## 3C-SiC, C-site B (B$_\text{C}$), net spin 1 μB at charge 0 and 0 μB at charge -1
DD-r2SCAN results
(0/-1) thermodynamic transition level above the valence band edge: 0.82 eV
(0/-1) thermodynamic transition level below the conduction band edge: 1.78 eV
experiment: SiC (3C, F-43m): defect level above the valence band = 350 meV (for B, shallow acceptor), defect level above the valence band = 0.73 eV (for B, acceptor, deep level)

## corundum (Al$_{2}$O$_{3}$), Al-site Be (Be$_\text{Al}$), net spin 3 μB at charge +2 and 2 μB at charge +1
r2SCAN results
remark: the spin is unsure; one charge would lose its carrier to a band; this method missed its lab check
(+2/+1) thermodynamic transition level above the valence band edge: -0.22 eV
(+2/+1) thermodynamic transition level below the conduction band edge: 7.37 eV

## low quartz (SiO$_{2}$), Si-site Ag (Ag$_\text{Si}$), net spin 1 μB at charge 0 and 0 μB at charge -1
HISS results
remark: this method missed its lab check
(0/-1) thermodynamic transition level above the valence band edge: 2.79 eV
(0/-1) thermodynamic transition level below the conduction band edge: 6.18 eV

## m-HfO$_{2}$, C–Sr complex (C$_\text{O}$–Sr$_\text{Hf}$), in its lowest form at each charge
r2SCAN results
remark: its two charges lie on unlike sites or axes; not checked against measurements
(-1/-2) thermodynamic transition level above the valence band edge: 2.88 eV
pressure coefficient of ε(-1/-2) − E$_{V}$: 2 meV/GPa
shift per unit pressure of the (-1/-2) trap depth measured from the conduction band edge, E$_{C}$ − E$_{T}$: 4 meV/GPa

## zinc-blende GaAs, Ga–H complex (Ga$_\text{As}$–H$_\text{i}$), net spin 0 μB at charge +1 and 1 μB at charge 0
HSE06 results
remark: the spin is unsure
(+1/0) thermodynamic transition level above the valence band edge: 0.21 eV
(+1/0) thermodynamic transition level below the conduction band edge: 1.14 eV

## hexagonal GaN, S–H complex (S$_\text{N}$–H$_\text{i}$), net spin 0 μB at charge +2 and 1 μB at charge +1
HISS results
remark: one charge is never the lowest (negative U); the pair isn't bound at some charges; this method missed its lab check
(+2/+1) thermodynamic transition level above the valence band edge: 3.39 eV
(+2/+1) thermodynamic transition level below the conduction band edge: 0.66 eV